DFT results

Task: estimate the r2SCAN result for the tetragonal In2CuAsS2(100) surface (I-4m2) (4.1 Å thick layer).
Answer: E_vac − E_VBM 5.15 eV

Task: estimate the r2SCAN result for the (110) surface of Rh2NiAl3 (P4/mmm) (4.2 Å film).
Answer: surface energy σ 2.00 J/m2

Q: What does HSE06 give for the tetragonal Al2CoTa(110) surface (P4/mmm) (6.0 Å thick layer) (remark: doubtful)?
A: The electron work function is 4.38 eV.

Q: What does MACE-MPA-0 (machine-learned potential) give for Ga2Ge2O7 (P21/c) (remark: without LO-TO splitting)?
A: The highest Γ-point phonon frequency is 956 cm-1.

Task: estimate the SCAN result for a sheet of Pt3S2Te4 (remark: doubtful: it includes the strain energy of another functional's geometry).
Answer: ΔEf -0.45 eV/atom

Task: estimate the r2SCAN result for tetragonal Ni2PdPt3Fe6 (P4/mmm).
Answer: near-Fermi-level density of states (DOS, window half-width ≈ 0.4 eV) 0.669 states/eV per atom, degree of spin polarisation around EF -58.55 %, Hill shear modulus 79.85 GPa, VRH-averaged elastic modulus E 211.2 GPa, elastic stiffness constant C11 343.2 GPa and elastic stiffness constant C12 84.43 GPa

Q: What does r2SCAN give for orthorhombic MgSrGe (Pnma)?
A: The ΔEf is -0.63 eV/atom.

Task: estimate the r2SCAN+rVV10 result for the Fe_Ru defect in tetragonal Ga2Ru2YC (P4/mmm) (on 1 of 8 sublattice sites).
Answer: near-Fermi-level density of states (DOS, window half-width ≈ 0.4 eV) 0.433 states/eV per atom